LDA gives a neutral Se vacancy (next to 1 Ta and 2 W) in TaW2S4Se2 in Cm (27-atom cell, from the pure elements) (remark: doubtful: it includes the strain energy of another functional's geometry) an E_f of 3.10 eV. LDA predicts that a neutral S-on-Se antisite (SSe) (site 4 of 4) in SnGe2SSe2 in #1 (36-atom cell, from the pure elements) (remark: doubtful: it includes the strain energy of another functional's geometry) has an E_f of -0.19 eV. SevenNet-l3i5 (machine-learned potential) predicts that a neutral Mg vacancy (VMg) in Zn2MgO3 in #31 (48-atom cell, from the pure elements) has an E_f of 7.54 eV. HSE06 gives a neutral Sn vacancy (VSn) (site 3 of 3) in Sn3Ge5Se2Te6 in #8 (48-atom cell, from the pure elements) (remark: doubtful: it includes the strain energy of another functional's geometry) an E_f of 0.82 eV. rev-vdW-DF2 predicts that a neutral Br vacancy (VBr) in ruthenium tribromide in #193 (24-atom cell, Ru-rich) (remark: doubtful: it includes the strain energy of another functional's geometry) has an E_f of 1.82 eV. rev-vdW-DF2 gives a neutral H interstitial in Ti2RuAl3 in P63/mmc (36-atom cell, from the pure elements) (remark: doubtful: it includes the strain energy of another functional's geometry) an E_f of -0.15 eV. r2SCAN gives a neutral Al vacancy (VAl) (next to 9 Al and 3 Ni) in Al2CuNi in #8 (36-atom cell, from the pure elements) an E_f of 1.52 eV. MACE-MPA-0 (machine-learned potential) gives a neutral Co-on-Zr antisite (CoZr) in Ni3CoZr2Si4 in #115 (40-atom cell, from the pure elements) an E_f of 4.00 eV.